DFT results

GGA-PBEsol run on Co5Te6(10-11) surface in #148, 5.4 Å film finished: workfunction = 4.51 eV
HSE run on La4PdZn(101) surface in #124, 9.3 Å film finished: calculated Eg = 0.00 eV